Simulation summary

self-supporting (101)-cut sheet of tetragonal anatase (I41/amd) TiO$_2$ made up of 6 layers of cations, p(2×1), clean surfaces, 1 Hf on Ti sites per 39 Å², dopants in the central layers by PBEsol on r²SCAN+rVV10 geometries (remark: not checked against measurements) => solution energy (taking up monoclinic HfO2 and giving off rutile TiO2) 0.522 eV per Hf, absolute value of the change in the vacuum potential jump on dopant incorporation 0.08 eV